crystal & functional & result \\
\hline
AlGaN (50% Al)/AlGaN (62.5% Al) on AlN(0001) & HSE06 + spin-orbit coupling & electron barrier from the first layer into the second 0.170 eV; theoretical first layer's gap 4.367 eV; theoretical second layer's gap 4.692 eV \\
Si$_{0.6875}$Ge$_{0.21875}$Sn$_{0.09375}$/SiGe (59.375% Ge) on Si$_{0.5}$Ge$_{0.5}$(110) & HSE06 + spin-orbit coupling & electron barrier from the first layer into the second 0.186 eV; hole barrier from the first layer into the second -0.043 eV; theoretical first layer's gap 0.782 eV; theoretical second layer's gap 0.925 eV \\
HgMgTe (31.25% Hg)/CdTe on CdTe(110) & HSE06 + spin-orbit coupling & electron barrier from the first layer into the second -0.059 eV; hole barrier from the first layer into the second -0.232 eV; theoretical first layer's gap 1.557 eV; theoretical second layer's gap 1.266 eV \\
Si/SiGe (43.75% Ge) on Si$_{0.78125}$Ge$_{0.21875}$(001) & HSE06 + spin-orbit coupling & electron barrier from the first layer into the second 0.290 eV; hole barrier from the first layer into the second -0.347 eV; theoretical first layer's gap 0.979 eV; theoretical second layer's gap 0.922 eV \\